Calculated properties

Crystal  Symmetry  System  Theory  Remark  Result
TaCl4  C2/m  neutral Cl vacancy (site 2 of 3), 40-atom cell  r2SCAN+rVV10  -  net magnetic moment of the simulation cell (spin only) 1 μB; highest spin moment of any atom 0.122 μB
W2Sn2Te3S5  P1  -  r2SCAN+rVV10  -  formation energy per atom -0.24 eV/atom
Ag4SnSe5  -  (001) film, about 8 Å thick  LDA  -  calculated E_gap 0.00 eV
TiAu2Cu(1 1 0) surface  P4/mmm  8.4 Å film  HSE06  doubtful: it includes the strain energy of another functional's geometry  γ_surf 1.35 J/m²
Hf4Zr2S3  P-1  -  r2SCAN  -  calculated E_gap 0.00 eV
Tl4InBr5  I4/m  -  HSE06  -  calculated smallest direct gap 2.599 eV
W2Mo5  I4/mmm  -  PET-MAD-S 1.6 (machine-learned potential)  -  average volume per atom 15.9 A^3/atom
RuCo4Ni2(1 0 0) surface  I4mm  6.3 Å film  rVV10  doubtful: the cells may differ in a second way, such as a distortion that only some of them made, so their differences needn't come from the stated change  work function Φ 4.79 eV
In3Ga5Se8  P3m1  -  HSE06+D3(BJ)  -  calculated max. energy gap near E_F 1.359 eV; calculated HOMO-LUMO energy gap ΔE_HL 1.359 eV
hexagonal La2O3  P-3m1  Eu at the La position (Eu_{La}), 1 in 18  r2SCAN  -  substitution energy 1.50 eV
Sr3Ni3Ga4(11-20) surface  R3m  5.1 Å film  r2SCAN  -  γ_surf 1.04 J/m²
FeMnPtPd2Ni3  Pm  -  PBEsol  -  magnetic moment 1.17 Bohr magnetons per atom
CoPdNi3  R3m  -  BEEF-vdW  doubtful: it includes the strain energy of another functional's geometry  formation energy per atom 0.08 eV/atom
Nb2WMo4  R3m  Ta substituting for Nb (site 1 of 2), 1 in 8  AM05  -  average DOS within approximately ±0.4 eV of the Fermi level 0.509 states/eV per atom
V2IrRh5  Amm2  -  MS-B86bl  -  formation energy per atom -0.47 eV/atom
YWN3  Pm  Si at the N position (Si_{N}) (site 2 of 3), 1 in 21  r2SCAN  -  substitution energy 3.11 eV